| Compound | Case | Method | Remark | Quadrupole coupling C_Q of ¹⁷O [MHz] |
|---|---|---|---|---|
| underdense amorphous InGaZnO4 of density 5.53 g/cm³ | O atom (bonded to 2 In, 1 Ga and 1 Zn at 1.90 to 2.33 Å), undefected host, quenched structure no. 2 | r2SCAN with semicore states | such values missed their lab check; a learned potential made the glass | 2.78 |